Calculated properties

| crystal | symmetry | method | electronic density of states near the Fermi level (within about 0.2 eV) [states/eV per atom] |
|---|---|---|---|
| LaRu$_2$AsP | I4mm, tetragonal | HSE06 | 0.381 |